First-principles data

PBEsol run on Ge₃H, ultrathin sheet, with Br for the outermost H finished: electron affinity (EA) = 5.14 eV
PBEsol run on HgZnSSe (11-20) surface (P3m1, #156), 6.1 Å film finished: electron affinity (EA) = 4.20 eV
PBEsol run on BaSrO4 (Pmn21), (100) surface, 10.1 Å film finished: electron affinity (EA) = 1.00 eV
PBEsol run on Sr₂CN₂Cl₂ (100) surface (C2/m, #12), 4.8 Å film finished: electron affinity (EA) = 1.66 eV
PBEsol run on KLiNb₂Se₄ (11-20) surface (P-3m1, #164), 7.0 Å film finished: electron affinity (EA) = 3.28 eV
HSE06@PBE run on Sn₂Ge₂SeTe₃ (010) surface (Cm, #8), 8.6 Å film finished: electron affinity (EA) = 3.81 eV
HSE06@PBE run on WZ aluminum arsenide (10-10) surface, 10.4 Å film finished: electron affinity (EA) = 3.52 eV [experimental value: AlAs (F-43m): electron affinity = 3.5 eV (300 K)]
PBE run on WAlN2 (P3m1), (11-20) surface, 6.0 Å film finished: electron affinity (EA) = 3.49 eV